| Compound | Symmetry | Functional | Remark | Result |
|---|---|---|---|---|
| TaRh | P4/mmm | DFT (r2SCAN) | - | mass per unit volume 15.10 g/cc; E$_{hull}$ (compound itself excluded from the hull) 23 meV/atom; cohesion energy 7.20 eV atom⁻¹; density of states at the Fermi energy 0.71 per eV per atom |
| Hf$_8$C$_5$ | No. 166 | DFT (r2SCAN) | - | enthalpy of formation -0.88 eV atom⁻¹ |
| Nd$_5$Sb$_3$ | No. 193 | DFT (r2SCAN) | 4f moments left out; the magnetic order is undecided | highest magnetic moment on any atom 0.21 μ_B; J$_s$ 0.05 T; Fermi-level spin polarization magnitude 12 %; energetic preference for ferromagnetism over the lowest-lying alternative ordering 1 meV per magnetic atom |
| pyrochlore Lu2V2O7 | Fd-3m | r²SCAN+U+rVV10 | - | calculated minimum vertical gap between the valence and conduction bands 0.88 eV |
| ReOs | P-6m2 | DFT (r2SCAN) | - | enthalpy of formation -0.09 eV atom⁻¹ |
| GaSiSb | No. 164 | r²SCAN+rVV10 | - | modulus of rigidity 41 GPa; modulus of elasticity 102 GPa |
| Ta$_5$Ge$_3$ | No. 140 | DFT-PBEsol | - | B$_0$ 212 GPa |
| Sr2Zr7O16 | R-3 | HSEsol | - | enthalpy of formation -3.63 eV atom⁻¹ |
| MgCd3S4 | P-43m | DFT (r2SCAN) | - | net spin moment 0.00 Bohr magnetons per atom |
| Nb3S4 | P63/m | r²SCAN+rVV10 | - | volume per atom 19.3 Å3/atom |
| cubic spinel zinc indate | - | r²SCAN for the defects, against the other code's G0W0 band edges | - | p-type pinning level above the G0W0 valence band edge 2.43 eV; n-type Fermi-level limit below the G₀W₀ conduction band edge -0.96 eV |
| Nb$_2$HfC$_2$(01-15) surface | No. 166 | DFT (r2SCAN) | - | electron work function 4.08 eV |